ScYTe(100) [P4/nmm] (8.4 Å film) was studied in HSE, where its density of states within about 0.2 eV of the Fermi energy equals 0.668 states/eV per atom.